Calculated properties

| formula | case | functional | remark | result |
|---|---|---|---|---|
| amorphous SiO2 with 4.1 OH per nm² | reaction C4H7O2* + H2O → nPrCOOH + OH* at a full inhibitor layer of butanoic acid (bound by nPrCOOH + OH* → C4H7O2* + H2O; 3.4 per nm²), 1.45 nm² cell, gas at 10 Pa | transition-state theory on HSE06-D3(BJ)//r²SCAN+rVV10 | r2SCAN+rVV10 missed its lab check on layers' densities and losses; a higher saddle may lie on the way; one patch of a glass that a learned potential made; the slab has a lower form | activation energy of the reaction from the adsorbed state, from the local Arrhenius slope at 250 °C 0.95 eV; lg(k/s⁻¹) for the reaction starting from the adsorbed state, 250 °C 2.9; log10 k_r (reverse reaction, k_r in s⁻¹) at 250 °C 1.1; decadic logarithm of the reaction probability per incident molecule at 250 °C -9.9 |
| TiN (100), bare | reaction [C2H3O2]* + Ru(cymene)(chd) → [C2H3O2]Ru(cymene)* + chd (Ru(cymene)(chd) = (1,3-cyclohexadiene)(p-cymene)ruthenium) at a full inhibitor layer of acetic acid (bound by AcOH → C2H3O2* + ½ H2; 5.6 per nm²), 1.78 nm² surface unit cell, gas-phase pressure of 10 Pa | transition-state theory on optB88-vdW//r²SCAN+rVV10 | not checked against measurements; from a constrained structure, not a true saddle; its electronic state is in doubt; with estimated vibrations | activation energy of the reaction from the adsorbed state, from the local Arrhenius slope at 250 °C 4.96 eV; lg(k/s⁻¹) for the reaction starting from the adsorbed state, 250 °C -35.2; decadic logarithm of the reaction probability per incident molecule at 250 °C -47.2 |
| amorphous HfO₂ with 6.7 OH/nm² | reaction O-H* + GaMe3 → O-GaMe2* + CH4 (GaMe3 = trimethylgallium) at a full inhibitor layer of butanethiol (bound by BuSH + OH* → C4H9S* + H2O; 3.3 per nm²), less one molecule per cell,, 1.19 nm² surface unit cell, gas-phase pressure of 10 Pa | transition-state theory on HSE06-D3(BJ)//r²SCAN+rVV10 | not checked against measurements; one patch of a glass that a learned potential made; with estimated vibrations | activation energy of the reaction from the adsorbed state, from the local Arrhenius slope at 250 °C 1.01 eV; lg(k/s⁻¹) for the reaction starting from the adsorbed state, 250 °C 3.4; log10 k_r (reverse reaction, k_r in s⁻¹) at 250 °C 2.6; E_a,des of the gaseous product at 250 °C (Arrhenius) 0.03 eV; common logarithm of k_des in s⁻¹ for the volatile product at 250 °C 12.4; decadic logarithm of the reaction probability per incident molecule at 250 °C -5.7 |